First-principles data

[r2SCAN+rVV10] Y6PdBi2 in P-62m (remark: metallic, and in good metals electrons carry most of the heat): ratio of bulk modulus to shear modulus = 1.75, longitudinal speed of sound = 4.02 km s⁻¹, shear wave velocity = 2.29 km s⁻¹, Debye velocity = 2.55 km s⁻¹, Debye temperature T_D = 249 K, glass limit of κ_lat = 0.52 W/(m K)
[r²SCAN] tetragonal Nb4GaB in P4/mcc (remark: metallic, and in good metals electrons carry most of the heat): ratio of bulk modulus to shear modulus = 1.67, longitudinal speed of sound = 6.60 km s⁻¹, shear wave velocity = 3.80 km s⁻¹, Debye velocity = 4.22 km s⁻¹, Debye temperature T_D = 506 K, glass limit of κ_lat = 1.3 W/(m K)